DFT results

Calculations on the (010) surface of B3AlP2As2 (space group Cm) (3.4 Å film) with HSE06+D3(BJ) yield an ionisation energy of 5.92 eV.
With PET-OMat-S (machine-learned potential), we obtain for HfSn₃C₄ (space group P4̄3m) an isotropic shear modulus μ (Hill approximation) of 61.73 GPa, an E_VRH of 158.8 GPa, an ω_max(Γ) of the simulation cell of 677.7 cm⁻¹ and a HfC–SnC mixing energy (F4̄3m endmembers as reference) of 76.17 meV/atom.
Calculations on the half-Heusler MgCuSn(110) surface (10.9 Å slab) with DFT (LDA) (remark: doubtful: it includes the strain energy of another functional's geometry) yield a surface energy per unit area of 1.04 J/m2.
With DFT-PBE, we obtain for the (100) surface of LaCuAl3 (space group I4mm) (4.3 Å film) a surface energy per unit area of 1.25 J/m2.
With RPBE+D3, we obtain for an As dopant on a Te site (As_Te) in ordered In₀.₅Ga₀.₅Se₀.₅Te₀.₅ (space group P6̄m2) (substituted fraction x = 1/8) (remark: doubtful: it includes the strain energy of another functional's geometry) an energy of substitution of 0.82 eV.
With DFT-PBE, we obtain for the ZnBi(001) surface (space group Pbca) (8.5 Å slab) an ionisation energy of 4.11 eV.
Calculations on YSc2InN4 (space group P2/m) with DFT-HSE06 yield a computed widest DOS gap near the Fermi level EF of 1.873 eV and a computed ε(lowest unoccupied) − ε(highest occupied) of 1.873 eV.
With PBEsol+D3, we obtain for a freestanding sheet of Sn₃Se₂S₄ (space group P1̄) (2L) an electron affinity of 5.27 eV.
Calculations on the ordered Hf₀.₅Zr₀.₅N(110) surface (space group P4/mmm) (11.3 Å slab) with DFT-PBEsol yield a surface energy per unit area of 1.64 J/m2.
With PBE+D3(BJ), we obtain for a freestanding sheet of Bi₄Sb₂Se₃Te₆ (space group Cm) (layer number N = 1) an electron band mass of 0.10 m_e.
Calculations on a neutral vacant Al site (Va_Al) (site 4 of 4) in ordered AlAs₀.₂₅Sb₀.₇₅ (space group Cm) (32-atom supercell) with revTPSS (remark: doubtful) yield a net magnetic moment of the simulation cell (spin only) of 0.154 μB and a largest local spin magnetic moment μ_spin of 0.027 μB.
With SevenNet-l3i5 (machine-learned potential), we obtain for InN (space group F-43m) an isotropic shear modulus μ (Hill approximation) of 46.25 GPa, an E_VRH of 123.6 GPa, an elastic stiffness coefficient c11 of 160.2 GPa, an elastic stiffness coefficient c12 of 108.7 GPa, an elastic stiffness coefficient c44 of 68.42 GPa and a VRH Poisson's ratio of 0.336.
Calculations on Ce2RuFeSi2 (space group P-4m2) with DFT-r2SCAN (remark: doubtful) yield a net spin moment of 0.20 Bohr magnetons per atom.
With WC, we obtain for a (111) slab of Pt (thickness ≈ 9 Å, Ir substituted for the outermost Pt) a workfunction of 5.79 eV.
With DFT-PBEsol, we obtain for Hf2ZrIn3C6 (space group P2/m) a D(E) averaged from about 0.4 eV below to about 0.4 eV above EF of 0.434 states/eV per atom and a ZrInC₂–HfInC₂ mixing energy (P2/m endmembers as reference) of -2.949 meV/atom.
With DFT-PBE, we obtain for neutral antisite In on the Sb sublattice (In_Sb) in ordered In₀.₅Ga₀.₅P₀.₅Sb₀.₅ (space group P222₁) (vs. pure elements, 32 atoms/cell) (remark: doubtful) an E_f of 1.18 eV.